Computed values

HSE06 (relaxed in HSE06) predicts that O at an interstitial site in amorphous In-Ga-Zn oxide (In:Ga:Zn = 3:2:1 at. ratio) (per-site values, averaged) (remark: a learned potential made the glass; not checked against measurements, and a related check on crystals missed; the RPA puts such levels lower in energy) has a (0/-2) defect level below the bottom of the conduction band of 0.84 eV.
HISS predicts that self-trapped holes (a peroxide at charge +2) in amorphous InGaZnO4 (cooled at 3 K/ps) (on atoms within a few Å of an O site at the top of the valence band, originally bonded to Zn at 1.86 Å, In at 2.03 Å, In at 2.10 Å) (remark: a learned potential made the glass; not checked against measurements, and a related check on crystals missed; a single hole may be bound too weakly; one site in one model) has a (+2/+1) defect level below the bottom of the conduction band of 1.16 eV, a (+1/0) defect level below the bottom of the conduction band of 2.66 eV, a (+2/+1) defect level above the top of the valence band of 2.34 eV and a (+1/0) defect level above the top of the valence band of 0.83 eV.
r²SCAN+rVV10 gives a single Ti atom adsorbed on a suspended h-BN monolayer (remark: the conduction band edge is a weakly bound state; such values missed their lab check) a (+2/+1) defect level below the bottom of the conduction band of 6.84 eV and a (+1/0) defect level below the bottom of the conduction band of 3.37 eV.
HISS gives O_i defect in amorphous In-Zn oxide, cation ratio In:Zn = 1:1 (at a site where it rests at charge 0 as a peroxide ion, with O bonded to In at 2.19 Å, In at 2.23 Å, In at 2.30 Å, and O bonded to Zn at 1.99 Å, In at 2.27 Å) (remark: a learned potential made the glass; not checked against measurements, and a related check on crystals missed; a single hole may be bound too weakly; one site in one model; includes a lasting rearrangement of the glass) a (0/-1) defect level below the bottom of the conduction band of 0.63 eV, a (-1/-2) defect level below the bottom of the conduction band of 1.74 eV, a (0/-1) defect level above the top of the valence band of 2.12 eV and a (-1/-2) defect level above the top of the valence band of 1.02 eV.
DD-PBE0 gives F_O in amorphous In-Ga-Zn-O (In:Ga:Zn = 1:2:1) (oxygen site, original nearest neighbors: Ga 1.83 Å, In 2.06 Å, Zn 2.19 Å) (remark: a learned potential made the glass; not checked against measurements; one site in one model; may include the glass's own relaxation; includes a lasting rearrangement of the glass) a (+1/-1) defect level below the bottom of the conduction band of -0.25 eV.
HSE06 (relaxed in HSE06) predicts that interstitial molecular O$_2$ in amorphous In-Ga-Zn-O with In:Ga:Zn of 2:3:1 (next to a cavity, relaxed structure at charge 0: triplet O$_2$ bound to In through one O at 2.56 Å, second O not metal-bound) (remark: a learned potential made the glass; not checked against measurements, and a related check on crystals missed; one site in one model) has a (0/-2) defect level below the bottom of the conduction band of 0.70 eV, a (0/-1) defect level below the bottom of the conduction band of 0.59 eV and a (-1/-2) defect level below the bottom of the conduction band of 0.82 eV.
DD-PBE0 predicts that N_O in amorphous In-Ga-Zn-O (In:Ga:Zn = 5:1:6) (O site, defect-free cell: d(O–Zn) = 1.97, 2.33 Å, d(O–In) = 2.05, 2.12 Å) (remark: a learned potential made the glass; not checked against measurements, and a related check on crystals missed; one site in one model) has a (+1/-1) defect level below the bottom of the conduction band of 0.97 eV and a (+1/-1) defect level above the top of the valence band of 1.94 eV.
DD-PBE0 predicts that F_O in amorphous In-Ga-Zn-O (In:Ga:Zn = 1:3:2) (oxygen site, original nearest neighbors: Ga 1.85 Å, In 2.09 Å, In 2.09 Å) (remark: a learned potential made the glass; not checked against measurements; one site in one model) has a (+1/-1) defect level below the bottom of the conduction band of 0.22 eV.